We ran ωB97M-V/C-PCM//B3LYP-D4 with no outer waters and a literature proton hydration energy on the dissociation of [Mo(OH)3(H2O)3]⁺ into [Mo(OH)4(H2O)2] and H⁺ in aqueous solution (remark: the same calculation in ωB97M-V/SMD missed its lab check) and found that its −log₁₀ K_a (T = 25 °C) is -0.7. When 6-atom Co nucleus on a Rh(111) substrate (lowest form found, unreacted with the surface) is calculated with r2SCAN+rVV10 (remark: this method missed its lab check; the slab's magnetism may be an artefact; the reference is hcp Co, though this method puts fcc lower), the formation energy per metal atom (reference: bulk metal) is 0.55 eV. We ran DFT (r2SCAN) on Si (No. 227) (in uniaxial strain normal to (111), lateral lattice held) and found that its strain energy at 1.2% tensile strain is 1.9 meV/atom, its strain energy at 3% tensile strain is 11.3 meV/atom, its strain energy at 6% tensile strain is 43.2 meV/atom, its strain energy at 9% tensile strain is 92.5 meV/atom, its strain energy at 12% tensile strain is 155.4 meV/atom and its strain energy at 15% tensile strain is 228.1 meV/atom. When FeB-type HfSi (r2SCAN structure, axes b < c < a) is calculated with r2SCAN + Boltzmann transport with a constant mean free path (remark: this method missed its lab check), the ordinary R_H at 295 K (H ∥ a, low-field limit, negative if electron-like) is -7.70 ×10⁻¹⁰ m³/C, the low-field Hall coefficient R_0 for H ∥ b at T = 295 K is -21.6 ×10⁻¹⁰ m³/C, the low-field ordinary Hall coefficient R_H at 295 K for B ∥ c is -2.15 ×10⁻¹⁰ m³/C and the orientationally averaged weak-field ordinary Hall coefficient at 295 K is -10.5 ×10⁻¹⁰ m³/C.